DFT results

crystal & case & functional & remark & result \\
\hline
amorphous form of InGaZnO4 & In atom (with a share of the trapped electrons; neighbours O at 2.09, 2.19, 2.24, 2.42 and 2.45 Å; nearest metal Zn at 2.76 Å; 4.7 Å from the defect) at interstitial H (charge -1; as a hydroxyl; nearest metals Zn at 2.4 Å, Ga at 2.5 Å, Ga at 2.7 Å, Zn at 2.9 Å and Zn at 2.9 Å) & r2SCAN ΔSCF & not checked against measurements; a learned potential made the glass; it may ionize in a larger cell; metals trap two of the electrons, and in HSE06 such forms are almost never as stable as charge +1; without the cell's charged background, about 0.2 eV higher per unit of positive charge & In 3d XPS binding energy shift vs. the mean over In atoms in the defect-free film -0.75 eV \\
OH-terminated α-cristobalite SiO2(101) with 4.9 single Si-OH groups per nm² & band of the O-H stretch of weakly hydrogen-bonded OH bonded to Si (one mode per cell) at the reacting site after the step O-MoCl4* + H2O → O-MoCl3(OH)* + HCl (earlier: MoCl5 binds at O-H and loses Cl as HCl), 1.6 nm² cell & r2SCAN+rVV10 & not checked against measurements; the product may have lower forms & integrated IR absorption intensity per cell, polarised along the surface normal 84 km/mol \\